Simulation summary

When BaZnAsH [P3m1] is calculated with DFT-PBE, the mean atomic volume is 21.0 A^3/atom. We ran DFT (r2SCAN) on BePO3F [P1] and found that its mean atomic volume is 16.8 A^3/atom. We ran r²SCAN+rVV10 on TlRuF6 [R-3] and found that its maximum local magnetic moment is 1.61 μ_B, its saturation magnetization is 0.00 T and its energy by which FM order is favored over the best competing order is -3 meV per magnetic atom. We ran DFT (r2SCAN) on Sr2CaF6 [P3_112] and found that its total magnetic moment per atom is 0.00 μ_B/atom. When URhPdGaGe [P4/nmm] is calculated with DFT (r2SCAN) (remark: the magnetic order is undecided), the maximum local magnetic moment is 2.44 μ_B, the saturation magnetization is 0.36 T, the magnitude of the spin polarisation of the Fermi-level density of states is 15 % and the energy by which FM order is favored over the best competing order is 0.0 meV per magnetic atom. We ran DD-r²SCANH on LiBe(CO3)F [R3] and found that its minimum direct energy gap less the fundamental gap with the dielectric-dependent hybrid DD-r²SCANH is 0.29 eV. When C2O2N2S2 [C2/c] is calculated with r²SCAN+D4, the formation energy from the elements is -0.16 eV atom⁻¹. We ran DFT (r2SCAN) on Li2ThMn4Ge4 [I4/mmm] and found that its calculated bandgap energy is 0.00 eV. When Cs2AuInCl6 [Fm-3m] is calculated with hybrid DFT (HSE06), the calculated minimum direct band gap is 0.74 eV. We ran DFT (r2SCAN) on MnP (manganese phosphide) [P4/nmm] and found that its total magnetic moment per atom is 0.00 μ_B/atom. As measured, MnP (Pnma) has a saturation moment per atom of 0.65 μB (single crystal, 0 K). When Ba2Mn3As4 [Amm2] is calculated with DFT (r2SCAN), the mean atomic volume is 24.6 A^3/atom. When Lu3Pt2AuIn3 [P-62m] (nonmagnetic calculation) is calculated with DFT (r2SCAN), the incompressibility is 111 GPa. When AgCd3SeI5 [Cm] is calculated with hybrid DFT (HSE06), the calculated bandgap energy is 2.34 eV. When ordered Li3Sb0.5As0.5 [I4_1/amd] is calculated with an optimally tuned hybrid with spin-orbit coupling, the calculated bandgap energy is 1.51 eV. We ran DFT-PBE on Zr2PdAu3Zn2 [P-4m2] and found that its ρ is 11.77 g/cc, its atomization energy per atom is 3.95 eV atom⁻¹ and its total DOS at the Fermi energy is 0.64 per eV per atom. We ran DFT (r2SCAN) on Fe4Co2NiIr [P4/mmm] and found that its ρ is 10.19 g/cc, its atomization energy per atom is 5.12 eV atom⁻¹ and its total DOS at the Fermi energy is 0.948 per eV per atom.